## tetragonal Pt7CoSi2 in #139
LAK results
N(E) within ~0.2 eV of EF: 0.425 states/eV per atom
spin polarization near the Fermi level: -19.25 %
largest atomic spin magnetic moment: 2.485 μB

## A15 InNb3, under uniaxial strain of +1.5% in the [110] direction, other dimensions fixed
r²SCAN results
N(E) within ~0.2 eV of EF: 1.476 states/eV per atom
strain energy: 1.760 meV/atom
axial stress under uniaxial loading (tensile positive): 2.144 GPa

## tetragonal PtTi in #129
AM05 results
N(E) within ~0.2 eV of EF: 1.099 states/eV per atom
Fermi-surface average of vF: 3.212 10⁵ m/s

## orthorhombic NiPd3Ti2Ge3 in #38, +3% (001) biaxial strain
GGA-PBEsol results
N(E) within ~0.2 eV of EF: 0.992 states/eV per atom
strain energy: 17.82 meV/atom
mean biaxial stress (tension positive): 6.330 GPa

## AlB2-type tantalum diboride in #191, shear strain of +3.6% between the [0001] and [11-20] directions
r²SCAN-L results
N(E) within ~0.2 eV of EF: 0.345 states/eV per atom
Fermi-surface average of vF: 8.404 10⁵ m/s
strain energy: 7.889 meV/atom
shear stress: 7.577 GPa

## tetragonal niobium(IV) fluoride (NbF4) in #139, +3% (001) biaxial strain
vdW-DF3-opt1 results
N(E) within ~0.2 eV of EF: 0.582 states/eV per atom
strain energy: 19.79 meV/atom
mean biaxial stress (tension positive): 7.819 GPa

## tetragonal PdBa2O2F2 in #139
SCAN+rVV10 results
N(E) within ~0.2 eV of EF: 0.469 states/eV per atom

## tetragonal RuTi2Si2 in #127
revTPSS results
N(E) within ~0.2 eV of EF: 0.604 states/eV per atom

## TaW7 in P4/mmm, -1% biaxial strain in the (100) plane
r²SCAN results
N(E) within ~0.2 eV of EF: 0.323 states/eV per atom
strain energy: 5.651 meV/atom
mean biaxial stress (tension positive): -5.637 GPa

## monoclinic SnCoPt in #12
TM results
N(E) within ~0.2 eV of EF: 0.465 states/eV per atom
spin polarization near the Fermi level: 0.63 %
largest atomic spin magnetic moment: 1.473 μB

## Gd4BiSbS4 in P4/mmm
r²SCAN results
N(E) within ~0.2 eV of EF: 0.577 states/eV per atom
spin polarization near the Fermi level: 6.71 %
largest atomic spin magnetic moment: 7.004 μB

## hexagonal GaYGe in #194
r²SCAN results
N(E) within ~0.2 eV of EF: 0.282 states/eV per atom